DFT results

Compound; System; Method; Remark; Transition-state energy relative to that on the clean surface, both referenced to the gas phase [eV]
CH3OH* decomposition into CH3* and OH* on the Ru(10-15) surface carrying 1.8 acac groups per nm²; 1.69 nm² cell, acac: acetylacetonate; rev-vdW-DF2; "this method missed its lab check on clean surfaces' barriers; the barrier may be too high, as the path starts above the reactants' lowest state; the clean surface was searched harder than the layer; the clean surface's cell may differ in width"; 0.31
Si2H6(ad) → 2 SiH3(ad) on Si-terminated NbSi2(10-12), precovered with 9.1 Cl per nm²; supercell area of 1.53 nm²; rev-vdW-DF2; "this method missed its lab check on clean surfaces' barriers; the layer has a lower arrangement that the search missed; the surface itself rearranges; counts from the reactant's rearranged layer; the top may be too high, as its layer is in a higher form than the reactant's; the search may have missed a lower arrangement of the layer; may include a further rebuilding of the surface; getting through the layer probably has a higher barrier; only an estimate, as no saddle converged; it binds differently on the clean surface; the clean surface's value is doubtful"; 1.82
the reaction CH3CH2OH* → CH2CH2OH* + H* on Rh(111) precovered with 1.9 acac per nm²; 1.57 nm² cell, acac: acetylacetonate; r2SCAN+rVV10//rev-vdW-DF2; "the same calculation in rev-vdW-DF2 missed its lab check on clean surfaces' barriers; the slab's lower magnetic state isn't used; the clean surface's cell may differ in width"; -0.08
bond-breaking step H2O2* → OOH* + hydrogen adatom on iridium (111) with a preadsorbed CO density of 7.8 nm⁻²; supercell area of 1.03 nm²; rev-vdW-DF2; "this method missed its lab check on clean surfaces' barriers; the layer rearranges into a higher form than its reference, and a lower one may exist; it binds differently on the clean surface"; 0.29
the reaction TiI4* → TiI3* + I* on Si-terminated C54-TiSi2(111) precovered with 5.9 I per nm²; 1.36 nm² cell; r2SCAN+rVV10//rev-vdW-DF2; "the same calculation in rev-vdW-DF2 missed its lab check on clean surfaces' barriers; the layer has a lower arrangement that the search missed; the surface itself rearranges; only an estimate, as no saddle converged; it binds differently on the clean surface; the clean surface's value is doubtful"; 3.57
the reaction RuCp2* + H* → Ru(Cp)* + CpH* on Al-terminated RuAl(100) precovered with 16.1 H per nm²; 1.61 nm² cell; RPBE//rev-vdW-DF2; "the clean surface's value is doubtful; DFT didn't follow the whole path; it binds differently on the clean surface; the clean surface's cell may differ in width"; -1.09
the reaction NH3* + Br* → NH2* + HBr* on Mo(321) precovered with 6.3 Br per nm²; 1.11 nm² cell; rev-vdW-DF2; "this method missed its lab check on clean surfaces' barriers; it binds differently on the clean surface; the clean surface's value is doubtful"; 1.18